First-principles data

HSE06 on r²SCAN geometries predicts that a Zn atom (bonded to 4 O; 2.97 Å from the defect) at interstitial H (charge +1; as a hydroxyl; nearest metals Zn at 2.3 Å, Ga at 2.5 Å, In at 2.6 Å, Zn at 2.8 Å and In at 2.9 Å) in low-density a-InGaZnO4 model with ρ = 5.53 g·cm⁻³ (remark: such values missed their lab check; a learned potential made the glass) has a quadrupole coupling C_Q of ⁶⁷Zn of 4.6 MHz.